DFT results

## CmSF [P4/nmm]
DFT (r2SCAN) results
average QTAIM atomic volume of Cm: 17.3 Å3
⟨V_Bader⟩(S): 23.9 Å3
⟨V_Bader⟩(F): 11.4 Å3